Calculated properties

monolayer of AlInS3 adopting the α-In2Se3 structure, layer sequence S–In–S–Al–S from top to bottom, the polar form is the one with its fourfold metal below, uniform polarization reversal at fixed lattice, starting with the fourfold metal below and sixfold above, s is the path length over all atoms by r²SCAN+rVV10 (remark: not checked against measurements) → energy relative to the start at s = 0.34 Å 12.4 meV per 5-atom cell, energy relative to the start at s = 0.68 Å 43.6 meV per 5-atom cell, energy relative to the start at s = 1.13 Å 98.4 meV per 5-atom cell, energy relative to the start at s = 1.48 Å 144.8 meV per 5-atom cell, energy relative to the start at s = 1.85 Å 190.7 meV per 5-atom cell, energy relative to the start at s = 2.25 Å 250.1 meV per 5-atom cell